Computed values

Rb2LiBO3 (space group C2) | r²SCAN | mean Bader basin volume (Rb): 24.1 Å³ | mean Bader basin volume (Li): 3.0 Å³ | mean Bader basin volume (B): 1.7 Å³ | mean Bader basin volume (O): 17.5 Å³
orthorhombic SrMgSi$_2$ (space group Pnma) | r²SCAN | plasma frequency: 2.17 eV | rms Fermi velocity: 5.62 ×10⁵ m/s | resistivity times mean free path: 63.4 ×10⁻¹⁶ Ω m² | lowest plasma frequency: 0.72 eV | highest plasma frequency: 3.54 eV | resistivity times mean free path along best axis: 24.9 ×10⁻¹⁶ Ω m²
monoclinic KUO(PO$_4$) (space group C2/c) | r²SCAN+U | electron density of states mass: 9.7 m_e | effective density of conduction states at 300 K: 7.6e+20 per cm³ | distance to the next conduction band of its spin: 0.00 eV | hole density of states mass: 24 m_e | effective density of valence states at 300 K: 3e+21 per cm³ | distance to the next valence band of its spin: 0.10 eV
orthorhombic V$_3$MnFe$_2$ (space group Cmmm) | r²SCAN | site moments (Mn): 2.93 μB
trigonal RbY(SO$_4$)$_2$ (space group P$\bar{3}$) | r²SCAN | distance to the next valence band: 0.00 eV
tetragonal ZrNiRhGa (space group I$\bar{4}$m2) | r²SCAN | mean Bader basin volume (Zr): 12.6 Å³ | mean Bader basin volume (Ni): 13.9 Å³ | mean Bader basin volume (Rh): 18.7 Å³ | mean Bader basin volume (Ga): 14.1 Å³
Rb2Zn3Se4 (space group Ibam) | r²SCAN+rVV10 | nearest neighbours (Zn–Se): 2.44 Å | nearest neighbours (Rb–Se): 3.51 Å
Mg5PdAu4 (space group P4/mmm) | r²SCAN | absorption of a small sphere in water (400 to 700 nm): 12 μm²/μm³ | absorption of a small sphere in water (700 to 1350 nm): 2.0 μm²/μm³
LuGeTe3 (space group P-31m) | r²SCAN+rVV10 | energy above hull: 0.0 meV/atom | cohesive energy: 4.05 eV/atom | density: 6.41 g/cm³ | formation energy with spin-orbit coupling: -0.812 eV/atom
La3Rh2Ge3 (space group Cmcm) | r²SCAN | plasma frequency: 2.53 eV | rms Fermi velocity: 3.16 ×10⁵ m/s | resistivity times mean free path: 26.6 ×10⁻¹⁶ Ω m² | lowest plasma frequency: 1.72 eV | highest plasma frequency: 3.34 eV | resistivity times mean free path along best axis: 16.8 ×10⁻¹⁶ Ω m²
tetragonal Nb$_2$Rh$_2$GaSb (space group I$\bar{4}$2d) | r²SCAN | mean Bader charge (Nb): 1.34 e | mean Bader charge (Rh): -1.32 e | mean Bader charge (Ga): 0.08 e | mean Bader charge (Sb): -0.12 e
monoclinic ZrTi$_2$Ni$_3$PdAs$_4$ (space group Pm) | r²SCAN | mean Bader basin volume (Zr): 13.3 Å³ | mean Bader basin volume (Ti): 10.4 Å³ | mean Bader basin volume (Ni): 12.7 Å³ | mean Bader basin volume (Pd): 17.5 Å³ | mean Bader basin volume (As): 20.2 Å³